Calculated properties

Task: estimate the HSE06 result for In on the Hf site in hafnium(IV) oxide (HfO2) (Pca21) (charge -2, spin 1/2, about C1 symmetry, nucleus: Hf with 7 O at 2.03 to 2.29 Å, 3.67 Å from the atom with the most spin) (remark: this charge is never the stable one; the electron may be partly the host's own; the isotropic part lacks core polarization).
Answer: isotropic ¹⁷⁷Hf hyperfine coupling a 6.93 MHz and axial ¹⁷⁷Hf hyperfine coupling b (A∥ = a + 2b) -0.32 MHz

Task: estimate the RPBE on rescaled r2SCAN geometries result for an added chlorine atom in amorphous W36Si14N50 (mean over cells, without zero-point energy) (remark: not checked against measurements; a cell of the glass isn't fully settled; the settled glass's own saddles weren't calculated, which makes the barrier unsure; leaves out a cell with no converged saddle; for H in metallic glasses such barriers are mostly above the measured ones; a learned potential made the glass).
Answer: activation energy of permeation (per atom, from Cl2 gas) 3.52 eV and activation energy of diffusion 3.90 eV